DFT results

Calculations on a surface Ti atom (bonded to 5 N, and to I of the adsorbate; 0.1 Å below the adsorbate-free surface's top heavy atom; one of 4 alike) beside intact adsorbed HfI4 on bare TiN(100) (coverage 0.86 per nm²) with PBEsol ΔSCF on r2SCAN+rVV10 geometries (remark: its lab check passed, but had no case like this) yield a ΔEB(Ti 2p3/2) relative to the substrate line of 0.01 eV.
With r2SCAN ΔSCF on r2SCAN+rVV10 geometries, we obtain for a surface Ti atom (bonded to 7 Si, and to F of the adsorbate; 0.1 Å above the adsorbate-free surface's top heavy atom) beside intact adsorbed MoF6 on clean C54-TiSi2(001) (θ = 0.64 nm⁻²) (remark: its lab check passed, but had no case like this; the thin slab distorts; the surface is metastable, as it has a lower form; partly dissociated, with a bond stretched by over 18%; at best metastable, as a reacted form is lower; a bond of the surface opens) a ΔEB(Ti 2p3/2) relative to the substrate line of 0.78 eV, a Ti 2p3/2 core-level shift excluding final-state screening, relative to the same line of the substrate of 1.03 eV and a final-state term of ΔEB(Ti 2p3/2) relative to the substrate peak of -0.25 eV.